GGA-PBE predicts that tetragonal Sn2Pt5 in P4/mmm has a formation enthalpy of -0.4 eV atom⁻¹.

r²SCAN+U+rVV10 predicts that tetragonal WLiRb2Cl6 in P4/mmm has a formation enthalpy of -1.7 eV atom⁻¹.

r²SCAN+rVV10 gives cubic Sn3CaSe4 in Pm-3m a formation enthalpy of -0.9 eV atom⁻¹.

r²SCAN gives Al2SiO2N2 in Cmc21 a formation enthalpy of -2.2 eV atom⁻¹.

r²SCAN gives monoclinic Fe3MnY4O12 in P21/c a formation enthalpy of -2.9 eV atom⁻¹.

r²SCAN predicts that monoclinic CsSbBr6 in C2/c has a formation enthalpy of -0.9 eV atom⁻¹.

r²SCAN+U gives Li3Co2O6 in Fdd2 a formation enthalpy of -1.4 eV atom⁻¹.

r²SCAN predicts that tetragonal Ru2RbO5F in I-4m2 has a formation enthalpy of -1.5 eV atom⁻¹.

r²SCAN+rVV10 gives Cd3Si13P12Cl10 in P31m a formation enthalpy of -0.6 eV atom⁻¹.

r²SCAN+U gives rhombohedral WScBa2O6 in R-3m a formation enthalpy of -3.2 eV atom⁻¹.

r²SCAN+U predicts that orthorhombic MnSrO3 in C2221 has a formation enthalpy of -2.6 eV atom⁻¹.

r²SCAN+U gives PbFeO3 in Pnma a formation enthalpy of -1.3 eV atom⁻¹.

r²SCAN+rVV10 predicts that orthorhombic PdTl2Te2 in Pbam has a formation enthalpy of -0.4 eV atom⁻¹.

r²SCAN predicts that tetragonal Ga2Co4WZr in I41/amd has a formation enthalpy of -0.3 eV atom⁻¹.

r²SCAN+rVV10 gives tetragonal Ga2FeMn5 in P-4m2 a formation enthalpy of -0.2 eV atom⁻¹.

r²SCAN predicts that tetragonal PtRh3Y2Si4 in P4/nmm has a formation enthalpy of -1.2 eV atom⁻¹.

r²SCANh predicts that alpha-NaFeO2-type HfSrN2 has a formation enthalpy of -1.6 eV atom⁻¹.

HSE predicts that monoclinic BeAlO4B in P21 has a formation enthalpy of -2.7 eV atom⁻¹.

HSE gives rhombohedral CuLu2AgTe4 in R3m a formation enthalpy of -1.1 eV atom⁻¹.

r²SCAN+U predicts that cubic PtCoRb2F6 in Fm-3m has a formation enthalpy of -2.2 eV atom⁻¹.

r²SCAN gives HgCd3Bi4 in P21 a formation enthalpy of 0.0 eV atom⁻¹.

r²SCAN+U gives Sr2CrO4 in I4/mmm a formation enthalpy of -2.8 eV atom⁻¹.

HSE gives monoclinic BaK2O2 in Cc a formation enthalpy of -1.6 eV atom⁻¹.

r²SCAN gives orthorhombic Al3MgSiAs5 in C2221 a formation enthalpy of -0.5 eV atom⁻¹.